Calculated properties

[r²SCAN+rVV10] SnIrBa₂N (P4/mmm): wavelength (dip in reflectance) = 470 nm, reflectance (dip in reflectance) = 38 %
[DFT-r2SCAN] Al₃Mg₃Sc₂ (Pm): resistivity times mean free path along worst axis = 25.3 ×10⁻¹⁶ Ω m²